Simulation summary

optB86b-vdW gives Si<sub>4</sub>TaTi<sub>2</sub>W<sub>4</sub>Zr (space group #38) (remark: doubtful: it includes the strain energy of another functional's geometry) a formation energy of -0.43 eV per atom.

PET-OMAD-S (machine-learned potential) predicts that MgCd3SeTe3 (space group R3m) has a formation energy of -0.56 eV per atom.